compound & case & theory & remark & vacuum-level shift on going from the negatively to the positively polarised face [eV] \\
\hline
isolated slab with 5 metal-atom layers built from bulk ferroelectric Pca21 HfO2 in the (111) orientation & polar axis [001], 4 added O (peroxo) per side per 45 Å² cell & r2SCAN+rVV10 & not checked against measurements; the relaxation didn't fully converge; unsure, as the film's gap is nearly or fully closed in r2SCAN+rVV10; without spin, though a triplet is lower in r2SCAN+rVV10 & 0.59 \\